DFT results

compound & case & method & remark & result \\
\hline
H_i defect in amorphous Ga-Zn oxide, cation ratio Ga:Zn = 2:1 & N = 168 atoms, sample 2, E$_F$ − E$_{CBM}$ = 0, with respect to ½H$_2$ & HSE06 & a learned potential made the glass; not checked against measurements; includes a lasting rearrangement of the glass & formation energy of a hydroxyl with two nearby trapped electrons at the most stable site in charge state -1 -0.61 eV \\
single N-for-O substitution in an amorphous oxide with cation composition In:Ga:Zn = 1:2:1 & site mean & HSE06 & a learned potential made the glass; not checked against measurements, and a related check on crystals missed; the sites that gave a value needn't be typical & ΔE for filling V_O with ½N$_2$ (q = 0 → -1, E$_F$ = E$_{CBM}$, negative if favorable) 0.12 eV; ΔE for filling V_O with ½N$_2$ (q = +2 → -1, E$_F$ = E$_{CBM}$, negative if favorable) -0.22 eV \\
Al(111) slab, initially bare, with N surface coverage of 1.2 atoms per square nanometre & 0.83 nm² surface cell & r2SCAN+rVV10 & a rebuilt layer, which a real surface needn't reach & number of cleaved back bonds in the supercell 2 \\
bare α-Al2O3(0001) & surface Al atom (bonded to 3 O, and to I of the adsorbate; 0.4 Å above the adsorbate-free surface's top heavy atom; one of 3 alike) beside intact adsorbed HfI4, coverage 0.73 per nm² & r2SCAN on r2SCAN+rVV10 geometries & at best metastable, as a reacted form is lower & ground-state partial charge on Al from Bader analysis 2.43 e; final-state Bader charge of Al, including the core-hole charge 2.63 e; peak-to-peak variation of the initial-state aluminum 2p3/2 shift among like atoms 0.13 eV \\